[HSE06 on r²SCAN geometries] amorphous InGaZnO4, O atom (bonded to 2 In, 1 Ga and 1 Zn; 2.76 Å from the defect) at interstitial H (charge -1; as H on metal; nearest metals Ga at 1.6 Å, Zn at 1.7 Å, In at 2.9 Å, Zn at 3.0 Å and Zn at 3.5 Å) (remark: such values missed their lab check; a learned potential made the glass; usually not the lowest form at this charge; includes a lasting rearrangement of the glass; the sign means little, as η is near 1): quadrupole coupling C_Q of ¹⁷O = 2.90 MHz